* monoclinic Zn2GaMg (space group C2/m, #12): DFT (PBEsol) aggregate shear-wave velocity V_S 1.680 km s⁻¹, θ_D from elastic constants 222.2 K
* orthorhombic TaMoCoRh (space group Pmmm, #47): DFT (PBEsol) aggregate shear-wave velocity V_S 2.801 km s⁻¹, θ_D from elastic constants 388.3 K
* SrCaMgH6 (space group P3m1), 1 + 1 superlattice: DFT (PBEsol) aggregate shear-wave velocity V_S 3.929 km s⁻¹, θ_D from elastic constants 580.9 K
* NbMoAs2 (space group Imm2), 1 + 1 superlattice: hybrid DFT (HSE06) aggregate shear-wave velocity V_S 3.649 km s⁻¹, θ_D from elastic constants 474.4 K
* Zr2PdAuGa2 (space group P-6m2), 1 + 1 superlattice: hybrid DFT (HSE06) aggregate shear-wave velocity V_S 2.454 km s⁻¹, θ_D from elastic constants 313.9 K
* trigonal HfZrCu2Ga2 (space group P-3m1, #164), periodic 1/1 multilayer: DFT (PBEsol) aggregate shear-wave velocity V_S 2.893 km s⁻¹, θ_D from elastic constants 380.6 K
* trigonal YBiO3 (space group P3m1, #156), periodic 1/1 multilayer: BLYP aggregate shear-wave velocity V_S 2.148 km s⁻¹, θ_D from elastic constants 288.7 K
* tetragonal La2FeRuGe2 (space group P-4m2, #115), periodic 1/1 multilayer: hybrid DFT (HSE06) aggregate shear-wave velocity V_S 2.250 km s⁻¹, θ_D from elastic constants 268.0 K
* orthorhombic MoWSiGe3 (space group Amm2, #38), periodic 1/1 multilayer: DFT (PBEsol) aggregate shear-wave velocity V_S 3.984 km s⁻¹, θ_D from elastic constants 536.1 K
* MgAsP (space group I212121), 1 + 1 superlattice: DFT (PBEsol) aggregate shear-wave velocity V_S 2.392 km s⁻¹, θ_D from elastic constants 282.9 K
* Ti4Fe3Ir (space group P4/mmm): DFT (LDA) aggregate shear-wave velocity V_S 2.972 km s⁻¹, θ_D from elastic constants 427.3 K
* trigonal MoWAl10 (space group P312, #149), periodic 1/1 multilayer: DFT (PBEsol) aggregate shear-wave velocity V_S 4.505 km s⁻¹, θ_D from elastic constants 597.8 K